Computed values

According to r2SCAN meta-GGA, tetragonal B₅As₄P (I4̄, #82) has a bulk modulus B_0 of 147 GPa.
At the r2SCAN meta-GGA level, orthorhombic PtLi₂H₃ (Immm, #71) shows a volume of 9 A^3/atom.
At the r2SCAN meta-GGA level, orthorhombic CuPt₉CsSiAs₂ (Amm2, #38) shows a ρ_calc of 13.80 g/cc, an energy above the convex hull of competing phases of 18 meV atom⁻¹, an energy of cohesion of 5.14 eV/atom and an electronic DOS g(E_F) of 0.46 per eV per atom.
At the HSE06 hybrid DFT level, monoclinic PbS₂ (P2, #3) shows a calculated lowest direct bandgap of 1.32 eV.
According to r²SCAN+D4, HfTeO4 (Pca21) has a modulus of rigidity of 36 GPa and a Young's modulus of elasticity of 94 GPa.
At the Boltzmann equation in r²SCAN+rVV10 level, rhombohedral ThOBr₂ (R3m, #160) (temperature: 300) shows a directionally averaged lattice thermal conductivity κ_L at 300 K from the r2SCAN phonon BTE of 5.04 W m⁻¹ K⁻¹, a 300 K lattice thermal conductivity (LTC) in the lowest-κ direction from r2SCAN Boltzmann transport calculations of 1.54 W m⁻¹ K⁻¹, a ratio of the largest to the smallest principal lattice thermal conductivity at 300 K in r2SCAN with van der Waals interactions of 4.4, an average frequency-normalised phonon broadening at 300 K from r2SCAN including dispersion interactions of 1.5 % and an off-diagonal fraction κ_OD/κ_L at 300 K (BTE, r2SCAN) of 1.00 %.
At the r2SCAN meta-GGA level, the (011̄4) surface of trigonal Be₂Ti₄C₅ (P3̄m1, #164) shows a work function φ of 4.5 eV.
At the r2SCAN meta-GGA level, the (100) surface of Rb2LiFeF6 (Fm-3m) shows a surface energy σ of 0.5 J/m^2.
At the r2SCAN meta-GGA level, Bi6RuO12 (P-1) shows a bulk modulus B_0 of 81 GPa.
At the HSE06 with spin-orbit coupling level, tetragonal Ga₂AgAsS₂ (P4̄m2, #115) shows a Rashba contribution to the spin texture at the conduction band edge (HSE06) of 0.00 %, a fraction of the CBM spin texture along a single axis (HSE06) of 50 %, an overall single-axis fraction of the CBM spin texture (HSE06) of 50 %, a valley splitting energy at the top of the valence band with the HSE06 hybrid functional of 0.000 meV and an E_g^dir − E_g (HSE06+SOC) of 0.00 eV.
At the r²SCAN+rVV10, from the Fermi surface level, orthorhombic In₃KCl₆ (Pmc2₁, #26) shows a mean plasma frequency of 2.53 eV.
According to r²SCAN+U, ZrWO4 (C2/m) has a ΔH_f of -2.9 eV/atom.
According to r2SCAN meta-GGA, trigonal CsTiMoO₈As (P3, #143) has a ρ_calc of 3.74 g/cc, an energy above the convex hull of competing phases of 12 meV atom⁻¹ and an energy of cohesion of 5.30 eV/atom.
According to r2SCAN meta-GGA, hexagonal NbScB₄ (P6/mmm, #191) has an electrical resistivity of a square nanowire 8 nm wide at 300 K (r2SCAN) of 23.8 uOhm cm.
According to G0W0@r²SCAN, Th3GeO8 (P4/nbm) (start: r²SCAN, carriers: holes) has a G0W0 hole effective mass along the lightest direction of 5.34 m0, an assured DOS mass m_d* for holes from G₀W₀ of 5.22 m0, a p-type Fermi surface complexity factor N_v*K* from G0W0 of 0.8 and an assured N_v*K* for holes from single-shot GW of 0.8.
At the r²SCAN+U level, orthorhombic MnNi₂O₄ (Cmmm, #65) shows a magnetic moment of 0.4 μB per atom.